First-principles data

HSE predicts that BaPb2MnBr8 [#10] has a calculated smallest direct band-gap energy Eg,dir of 3.75 eV and a calculated Eg^SOC of 3.12 eV.